According to DFT (r2SCAN), interstitial H at the ⟨a+c⟩ mixed TD in gallium nitride (GaN) in P6_3mc (Burgers vector 1/3⟨11-23⟩, line along [0001], glide plane (1-100), lowest core structure found, one defect per 10.4 Å of line) (remark: this method missed its lab check in Si; may not be converged with the cell's size; the clean core glided as it trapped holes) has a segregation energy to the dislocation with E_F at VBM + 0.5 eV, sign chosen so that positive means attraction of 2.32 eV and a segregation energy to the dislocation with E_F at VBM + 1.99 eV, sign chosen so that positive means attraction of 2.99 eV.

At the DFT (PBEsol) level, sulfur interstitial at an edge dislocation with Burgers vector b = 1/2⟨111⟩ in tungsten (W) in Im-3m (Burgers vector 1/2⟨111⟩, line along ⟨112⟩, glide plane (110), one defect per 7.7 Å of line) (remark: the same calculation in r2SCAN missed its lab check) shows a defect–dislocation binding energy, positive for attraction of 6.16 eV.